According to DFT-HSE06, Si-site C complexed with H in the vicinity of the Si(001)–Si4O5N2 interface (3.5 Å into the Si from interface 1) (remark: one site in one model; this method missed its lab check) has a 29Si isotropic hyperfine interaction at the main spin-bearing atom, charge state 0 of -221.1 MHz.
According to DFT-HSE06, V_O near the interface of m-ZrO2 (001) over amorphous SiO2 (3.5 Å into the amorphous SiO2 from interface 2, at a site bonded to 2 Si) (remark: one site in one model; this method missed its lab check) has a 29Si isotropic hyperfine interaction at the main spin-bearing atom, charge state +1 of -413.9 MHz.
At the DFT-HSE06 level, a Si vacancy near the Si2N2O/Si(001) interface (3.5 Å into the Si from interface 1, at a site bonded to 4 Si) (remark: one site in one model; a broken-symmetry spin state; this method missed its lab check) shows a 29Si isotropic hyperfine interaction at the main spin-bearing atom, charge state +1 of -216.9 MHz.
At the DFT-HSE06 level, a near-interface N vacancy with incorporated H in the Si3N4/Si(001) stack (2.1 Å into the amorphous Si3N4 from interface 1) (remark: one site in one model; this method missed its lab check) shows a 29Si isotropic hyperfine interaction at the main spin-bearing atom, charge state +1 of -688.2 MHz.
According to DFT-HSE06, a near-interfacial O atom occupying one C site in a stack of SiO2 on the polar planes of 4H-SiC (3.6 Å into the 4H-SiC from interface 2, the C face, (000-1), of 4H-SiC against SiO2, at a site bonded to 4 Si) (remark: one site in one model; this method missed its lab check) has a 29Si isotropic hyperfine interaction at the main spin-bearing atom, charge state -1 of -27.4 MHz.